| formula | case | theory | remark | result |
|---|---|---|---|---|
| interstitial H near the interface of amorphous Al2O3 on amorphous InGaZn4O7 | 4.5 Å into the amorphous Al2O3 from interface 1, bonded to 1 O at charge +1, bonded to 2 Al at charge -1 | TASK | one site in one model; one charge is only metastable; the same calculation in HSE06 missed its lab check | transition level above valence band of amorphous InGaZn4O7 (+1/0) 4.94 eV; transition level above valence band of amorphous InGaZn4O7 (+1/-1) 2.89 eV |
| oxygen interstitial near the heterointerface of an amorphous HfO2 film on amorphous InGaZn4O7 | z = 4.3 Å into a-HfO2 (z = 0 at interface 1), bonding neighbors: q = +2, 2 Hf + 1 O, and q = -2, 3 Hf | TASK | one site in one model; one charge is only metastable; the glass itself may hold the carrier; not converged with the cell's size; the same calculation in HSE06 missed its lab check | transition level above valence band of amorphous InGaZn4O7 (+2/+1) -0.76 eV; transition level above valence band of amorphous InGaZn4O7 (+2/0) -0.20 eV |